{"compound": "peroxo species hosting self-trapped holes (charge state +2) in amorphous InGaZnO4 from a 3 K/ps quench", "system": "on atoms within a few Å of an O site at the top of the valence band, originally bonded to Ga at 1.82 Å, Zn at 1.98 Å, Zn at 2.02 Å, Zn at 2.11 Å", "method": "HSE06 (relaxed in HSE06)", "remark": "a learned potential made the glass; not checked against measurements, and a related check on crystals missed; one site in one model", "effective correlation energy U [eV]": -0.61}